Simulation summary

| Formula | Symmetry | Method | Result |
|---|---|---|---|
| AlCr₄S₈ | No. 216 | r2SCAN meta-GGA | interband ε2 (3 eV) 6.6; interband ε2 (5 eV) 6.8 |
| TiFePtGa | F-43m | r2SCAN meta-GGA | interband ε2 (3 eV) 18; interband ε2 (5 eV) 9.0 |
| In₃Sn₂Bi₂ | No. 71 | r²SCAN+rVV10 | interband ε2 (0.5 eV) 106; interband ε2 (0.75 eV) 83; interband ε2 (1 eV) 60; interband ε2 (1.25 eV) 47; interband ε2 (1.5 eV) 37; interband ε2 (2 eV) 24 |
| La4IrAu | P21/m | r2SCAN meta-GGA | interband ε2 (0.5 eV) 88; interband ε2 (0.75 eV) 55; interband ε2 (1 eV) 41; interband ε2 (1.25 eV) 34; interband ε2 (1.5 eV) 26; interband ε2 (2 eV) 14 |